Calculations on tetragonal La₂AuCoSb₄ in P4̄m2, No. 115 (biaxial ε∥ = +1.5%, (001) plane) with PET-OMat-S (machine-learned potential) yield a strain energy of 2.878 meV per atom and a mean in-plane stress σ∥ (positive = tensile) of 1.181 GPa. Calculations on tetragonal Pb₂ZrSnO₆ in P4mm, No. 99 with revPBE yield a cell volume per atom of 15 A^3/atom. With GLLB-SC, we obtain for 3C-SiC in F4̄3m, No. 216 ([001] axis strained uniaxially by +2%) a theoretical energy gap of 2.3 eV. Experimentally, unstrained SiC (3C, F-43m) has a band gap of 2.36 eV (approximate). Calculations on Ga2AlSbN2As2 in P3m1 with RPBE+D3 yield an electronic density of states near the Fermi level (within about 0.2 eV) of 0.210 states/eV per atom. With PBE+D3(BJ), we obtain for trigonal InF₃ in P321, No. 150 (remark: doubtful: it includes the strain energy of another functional's geometry) an E − E(R3̄c) of 23.59 meV per atom. Calculations on rhombohedral CrWMoC₂ in R3m, No. 160 (at the lattice parameters of TiWMoC₂) with DFT-PBE yield a mean ρ0 × λ over crystal directions of 10.69 10⁻¹⁶ Ω m², a resistivity–mean free path product in the basal plane of 8.355 10⁻¹⁶ Ω m² and a ρλ figure of merit for c-axis transport of 24.24 10⁻¹⁶ Ω m². Calculations on trigonal WMoB₄ in P3̄m1, No. 164 (biaxial ε∥ = -1.2%, (0001) plane) with DFT-PBE yield an electronic density of states near the Fermi level (within about 0.4 eV) of 0.290 states/eV per atom. With HSE06@PBE, we obtain for orthorhombic KAlZr₂O₆ in Amm2, No. 38 (initial space group Amm2) a theoretical direct gap Eg,dir of 5.130 eV. Calculations on a two-dimensional (2D) nanosheet of Bi₂S₃ (at the lattice parameters of Bi₂Se₃) with PBE+D3(BJ) yield a theoretical energy gap of 0.8 eV. With PBE+D3(BJ), we obtain for Al2SeS in P3m1 (+1.6% biaxial strain in the (0001) plane) a strain energy of 4.288 meV per atom and a mean in-plane stress σ∥ (positive = tensile) of 1.872 GPa. With SevenNet-l3i5 (machine-learned potential), we obtain for orthorhombic Mg₂Sn₂STe₃ in Pmmm, No. 47 (biaxial ε∥ = +4.5%, (001) plane) a strain energy of 27.92 meV per atom and a mean in-plane stress σ∥ (positive = tensile) of 3.421 GPa. With DFT-PBE, we obtain for orthorhombic TaSb₂PO₁₀ in Amm2, No. 38 (remark: doubtful: it includes the strain energy of another functional's geometry) a ΔEf of -1.5 eV per atom.